Calculated properties

Compound, Case, Method, Remark, Quadrupole coupling C_Q of ⁶⁷Zn [MHz]
amorphous InGaZnO₄ with a low mass density of 5.24 g cm⁻³, "Zn atom (bonded to 5 O; 3.91 Å from the defect) at interstitial H (charge +1; as a hydroxyl; nearest metals Ga at 2.5 Å, Zn at 2.5 Å, Zn at 2.9 Å, In at 3.1 Å and In at 3.4 Å)", LAK on r²SCAN geometries, such values missed their lab check; a learned potential made the glass, 22.9